Simulation summary

When substitutional Pt on the C site (PtC) in 4H-SiC [No. 186] (4H, C(k) site, neutral charge state) is calculated with PBEsol (partly with r²SCAN force constants) + T-matrix (remark: not checked against measurements; from a small supercell, whose images affect the defect strongly), the resonance frequency for phonon scattering is 3.0 THz.